DFT results

1. LaGeGa (I-4m2): GGA-PBEsol (remark: doubtful: it includes the strain energy of another functional's geometry) enthalpy of formation -0.8 eV atom⁻¹
2. B2 NiTi (Pm-3m): GGA-PBE enthalpy of formation -0.4 eV atom⁻¹; vs observed: formation enthalpy -15.9 kcal/mol (CsCl type, 298 K)
3. CuSn2ZnO4 (P4/nmm): optB86b-vdW (remark: doubtful: it includes the strain energy of another functional's geometry) enthalpy of formation -1.2 eV atom⁻¹
4. Ga2NP (R-3m): DFT-LDA enthalpy of formation 0.0 eV atom⁻¹
5. Sr2CoB6O12 (R-3): PBE+U enthalpy of formation -2.9 eV atom⁻¹
6. PbZrO3 (Pnma): r²SCAN enthalpy of formation -2.8 eV atom⁻¹
7. VNbO4 (P-42_1m): LAK (remark: doubtful: it includes the strain energy of another functional's geometry) enthalpy of formation -3.0 eV atom⁻¹
8. In3AlN2P2 (P3m1): GGA-PBEsol enthalpy of formation 0.0 eV atom⁻¹
9. ScBN2 (P-6m2): GGA-PBEsol enthalpy of formation -0.3 eV atom⁻¹
10. InAl7P5As3 (Cm): vdW-DF-C09 enthalpy of formation -0.5 eV atom⁻¹
11. In2NiSn (Fm-3m): GGA-PBE enthalpy of formation 0.3 eV atom⁻¹
12. TaTi4N5 (P-6m2): GGA-PBEsol enthalpy of formation -1.6 eV atom⁻¹